DFT results

[r2SCAN+rVV10] orthorhombic Ba2 Cu1 N3 Zr1 (space group Pmma, No. 51): ρ = 5.60 g/cm3, signed distance to the hull of all other phases (positive above) = 83 meV/atom, crystal binding energy relative to isolated atoms = 5.19 eV atom⁻¹
[r2SCAN] monoclinic Ba1 O4 Ru1 (space group P21/c, No. 14): site magnetic moment (max.) = 0.79 Bohr magnetons, μ_0M_s = 0.00 T, lowest energy among non-FM spin configurations, referenced to FM = -5 meV per magnetic atom
[r2SCAN] monoclinic Ca2 Rh1 Si1 (space group P21/c, No. 14) (remark: the magnetic order is undecided): net magnetic moment μ = 0.05 Bohr magnetons per atom
[r2SCAN+rVV10] orthorhombic As1 Au1 Se1 Th3 (space group Imm2, No. 44): incompressibility = 101 GPa